DFT results

| Compound | Space group | System | Method | Remark | Mean electron mass [m_e] | experiment |
|---|---|---|---|---|---|---|
| BaCdFSb | P4/nmm | - | DFT-PBEsol | doubtful: the gap is so narrow that the bands may be inverted | 0.19 | - |
| C | Fd-3m | at 2 GPa | DFT-PBEsol | - | 0.39 | C (diamond, Fd-3m) at ambient pressure: electron mass = 0.386 m_e (single crystal, conductivity, time-resolved cyclotron resonance) |
| ITl | - | nanosheet, +2% equibiaxial in-plane strain | DFT-r2SCAN | - | 0.28 | - |
| Cs2Te3 | Cmc21 | - | DFT (LDA) | - | 0.62 | - |
| ordered Mg0.5Cd0.5SnO2 | P4mm | - | DFT-r2SCAN | - | 0.52 | - |
| GeSiO4 | Fmmm | at 8 GPa | DFT (LDA) | - | 0.58 | - |
| ordered Sr0.5Ca0.5TiO3 | P4/mmm | - | DFT-r2SCAN | - | 0.60 | - |
| O8Sb2Zn3 | C2/c | - | DFT-PBEsol | - | 0.29 | - |
| GeO7SiY2 | C2/m | under uniaxial strain of -3% in the [100] direction | DFT-PBE | - | 0.50 | - |
| O3W | Cmcm | under +3% shear between [001] and [100] | DFT-PBE | - | 0.37 | unstrained O3W (P21/c): electron mass = 0.9 m_e (298 K, approximate value) |
| Pb4SSe2Te | Pm | - | rev-vdW-DF2 | - | 0.36 | - |
| Sc2Ge2Se5 | P-3m1 | - | DFT (LDA) | - | 0.23 | - |
| monoclinic CNa2O3 | - | biaxially strained by +1.5% in the (001) plane, cell otherwise fixed | DFT-PBE | - | 0.61 | - |
| O8Ti3V | Cm | - | DFT-PBE | doubtful | 5.06 | - |
| F4PdSr | I4/mcm | - | DFT-PBEsol | - | 1.79 | - |
| ordered Ga0.5Al0.5As0.75Sb0.25 | Pm | - | DFT-PBEsol | - | 0.07 | - |
| ordered Ge0.2Si0.8C | I-4m2 | +0.8% equibiaxial strain in (001) | DFT (LDA) | - | 0.33 | - |
| ordered Hg0.25Cd0.75S0.75Se0.25 | P3m1 | - | LDA (VWN) | doubtful: the gap is so narrow that the bands may be inverted | 0.04 | - |
| MgO4SnZn | Imma | - | DFT (LDA) | - | 0.22 | - |
| GeHfN4Pb2 | Cm | - | DFT-PBE | - | 0.55 | - |
| cubic SrSnO3 | Pm-3m | at 10 GPa | MS2 | - | 0.24 | - |
| ordered W0.5Mo0.5Te2 | P-6m2 | - | DFT (LDA) | - | 0.46 | - |
| Sr3SnSe | P3m1 | - | DFT-PBEsol | - | 0.18 | - |
| wurtzite GaP | P63mc | - | r2SCAN+D4 | doubtful | 0.19 | GaP (zincblende, F-43m): electron mass = 0.35 m_e (X minimum) |